First-principles data

wurtzite gallium nitride, As incorporated on the N sublattice paired with F incorporated on the N sublattice, charge +1, spin 1/2, about C1 symmetry, nucleus: Ga with 3 N at 1.92 to 1.94 Å, 2.9 Å from the atom with the most spin by HSE (remark: this charge is never the stable one; the isotropic part lacks core polarization) → A_iso(⁶⁹Ga) 335 MHz, Ga-69 dipolar hyperfine constant A_dip (A∥ = A_iso + 2A_dip) 41.0 MHz